Calculations on NiVC (P4_2/mmc) with r2SCAN yield a formation enthalpy of -0.09 eV atom⁻¹.

With r2SCAN, we obtain for WZrO4 (Cmcm) a formation enthalpy of -2.70 eV atom⁻¹.

Calculations on MoB2O6 (Cm) with r2SCAN yield a formation enthalpy of -2.29 eV atom⁻¹.

Calculations on Sc3CuO6 (P-1) with r2SCAN yield a formation enthalpy of -2.97 eV atom⁻¹.

With r2SCAN, we obtain for SrInO4N (Pmmn) a formation enthalpy of -1.55 eV atom⁻¹.

Calculations on Tl3Mn2As2 (I4/mmm) with r2SCAN yield a formation enthalpy of -0.25 eV atom⁻¹.

With r2SCAN, we obtain for Zn3Ba (R-3m) (nonmagnetic calculation) a formation enthalpy of -0.23 eV atom⁻¹.

With r2SCAN, we obtain for SrAu3Al4 (P4/mmm) a formation enthalpy of -0.62 eV atom⁻¹.

With r2SCAN+U, we obtain for RbFeO2 (rubidium ferrite) (P4_2/ncm) a formation enthalpy of -1.69 eV atom⁻¹.

Calculations on AlCdSrF7 (C2/c) with r2SCAN yield a formation enthalpy of -3.57 eV atom⁻¹.

Calculations on RuFe (P6_3/mmc) with r2SCAN yield a formation enthalpy of 0.13 eV atom⁻¹.

With r2SCAN, we obtain for BiAuCs2 (P2_1/m) a formation enthalpy of -0.54 eV atom⁻¹.

With r2SCAN+rVV10, we obtain for CO2 (R-3m) a formation enthalpy of -1.37 eV atom⁻¹.

With r2SCAN, we obtain for RuSc3C4 (Immm) a formation enthalpy of -0.58 eV atom⁻¹.

Calculations on TaScF8 (P2_1) with r2SCAN+rVV10 yield a formation enthalpy of -3.80 eV atom⁻¹.

Calculations on Ga4Si (P6_3/mmc) with r2SCAN yield a formation enthalpy of 0.15 eV atom⁻¹.

With r2SCAN+U, we obtain for NiZnCu2O5 (R-3m) a formation enthalpy of -1.01 eV atom⁻¹.

With r2SCAN, we obtain for TiIrSi (Pnma) a formation enthalpy of -1.07 eV atom⁻¹.

With r2SCAN+rVV10, we obtain for Ga5BiP4 (P3m1) a formation enthalpy of -0.37 eV atom⁻¹.

Calculations on GaSc2B2 (Pmm2) with r2SCAN yield a formation enthalpy of -0.74 eV atom⁻¹.

With r2SCAN+rVV10, we obtain for Sn4Ga2Ag3Li7 (P-43m) a formation enthalpy of -0.30 eV atom⁻¹.

With r2SCAN+rVV10, we obtain for MnMoSb2 (P3m1) a formation enthalpy of -0.07 eV atom⁻¹.

Calculations on Sc2Mg3Co3 (P-3m1) with r2SCAN yield a formation enthalpy of -0.13 eV atom⁻¹.

With r2SCAN, we obtain for VMgO2 (Fd-3m) a formation enthalpy of -2.59 eV atom⁻¹.